With rMS-RPBEl, we obtain for a neutral Ir-on-vanadium antisite defect in Ir2WV (P4/mmm) (32-site supercell) a DOS near EF (about ±0.4 eV) of 0.677 states/eV per atom.
Calculations on Hf3MoN4 (C2/m) with DFT (PBEsol) yield a DOS near EF (about ±0.4 eV) of 0.416 states/eV per atom.
With optB88-vdW, we obtain for a neutral vacant Y site (3-fold site) in AgPd2Y5 (Fmmm) (32-site supercell) a DOS near EF (about ±0.4 eV) of 1.142 states/eV per atom.
Calculations on W substituting for Ti (site 2 of 3) in Ti10Ga6N (P-31m) (1 in 20) with r2SCAN+D3(BJ)-ATM yield a DOS near EF (about ±0.4 eV) of 0.804 states/eV per atom.
Calculations on a neutral vacant Mo site in Ru3MoV2 (P4/mmm) (24-site supercell) with HSE06 hybrid DFT yield a DOS near EF (about ±0.4 eV) of 0.689 states/eV per atom.
Calculations on GaNi14Ir (Amm2) with vdW-DF2 yield a DOS near EF (about ±0.4 eV) of 1.533 states/eV per atom, a degree of spin polarisation around EF of -39.25 % and a highest spin moment of any atom of 0.593 μ_B.
Calculations on a N-for-S substitution (next to 1 Mo and 2 Nb) in ReMo2NbS8 (Pmm2) (1 in every 16 substituted) with r2SCAN+D3(BJ)-ATM yield a DOS near EF (about ±0.4 eV) of 0.369 states/eV per atom.
With DFT (PBEsol), we obtain for Hf substituting for La in LaPd2Sb2 (Cmme) (1 in 6) a DOS near EF (about ±0.4 eV) of 0.413 states/eV per atom.
Calculations on SnPd3Ni3Sr2 (P1) with DFT (PBEsol) yield a DOS near EF (about ±0.4 eV) of 0.762 states/eV per atom, a Hill-averaged shear modulus GH of 31.44 GPa, a Young's modulus (Voigt–Reuss–Hill average) of 85.20 GPa, a highest Γ-point phonon frequency of the simulation cell of 235.1 1/cm, a mixing energy relative to Sr2Pd6Sn and Sr2Ni6Sn in the C2/m structure of 12.02 meV/atom and a νH of 0.355.
With DFT (PBEsol), we obtain for Ag3Au8Sr (Cm) a DOS near EF (about ±0.4 eV) of 0.243 states/eV per atom.
Calculations on an Al-for-Si substitution in Co3Si2 (P-3m1) (1 in every 12 substituted) with DFT (PBEsol) yield a DOS near EF (about ±0.4 eV) of 0.601 states/eV per atom.
Calculations on Sn substituting for Si (next to 1 Mo, 5 Si, 2 V and 2 W) in V2WMoSi8 (P2/m) (1 in 16) with r2SCAN meta-GGA yield a DOS near EF (about ±0.4 eV) of 0.322 states/eV per atom.
Calculations on PtAgCu2Al6 (Cm) with DFT (PBEsol) yield a DOS near EF (about ±0.4 eV) of 0.272 states/eV per atom.
Calculations on AlCrB (P2/m) with TM yield a DOS near EF (about ±0.4 eV) of 0.595 states/eV per atom.
Calculations on a Sb-for-Sn substitution (10-fold site) in Sn4AgPd2 (R-3m) (1 in every 16 substituted) with vdW-DF-cx yield a DOS near EF (about ±0.4 eV) of 0.386 states/eV per atom.
Calculations on a neutral vacant Cu site (next to 3 Al, 1 Co, 3 Cu and 4 Hf) in Al2Cu3CoHf2 (P3m1) (32-site supercell) with optB88-vdW yield a DOS near EF (about ±0.4 eV) of 0.565 states/eV per atom.
With r2SCAN meta-GGA, we obtain for MoMnIn2O6 (R3) a DOS near EF (about ±0.4 eV) of 0.282 states/eV per atom, a degree of spin polarisation around EF of 99.70 % and a highest spin moment of any atom of 4.389 μ_B.
With HSE06 hybrid DFT, we obtain for a neutral Ti-on-Nb antisite defect in GaNbTiC (P-6m2) (32-site supercell) a DOS near EF (about ±0.4 eV) of 0.243 states/eV per atom.
Calculations on AgAuIn4 (I422) with SG4 (remark: doubtful) yield a DOS near EF (about ±0.4 eV) of 0.339 states/eV per atom.
Calculations on In substituting for Pd (site 1 of 5) in NbPd14Zn (P4/mmm) (1 in 28) with DFT (PBEsol) (remark: doubtful: the average over energy may be far from the value at the Fermi level itself, and can even change the other way) yield a DOS near EF (about ±0.4 eV) of 0.950 states/eV per atom.
Calculations on a Zr-for-Nb substitution (site 3 of 3) in 4H-niobium diselenide (P-6m2) (1 in every 12 substituted) with r2SCAN meta-GGA yield a DOS near EF (about ±0.4 eV) of 0.697 states/eV per atom.
Calculations on a neutral Ge-on-Pt antisite (next to 3 Ge, 5 Pt and 2 Si) in Pt6Ge3Si (C2/m) (30-atom cell) with r2SCAN meta-GGA yield a DOS near EF (about ±0.4 eV) of 0.323 states/eV per atom.
Calculations on a neutral C interstitial defect in GaRh5Y6 (C2/m) (24-site supercell) with HISS yield a DOS near EF (about ±0.4 eV) of 0.374 states/eV per atom.
With DFT (PBEsol), we obtain for a neutral vacant N site (site 4 of 4) in Nb3Ti4N7 (C2/m) (42-site supercell) a DOS near EF (about ±0.4 eV) of 0.404 states/eV per atom.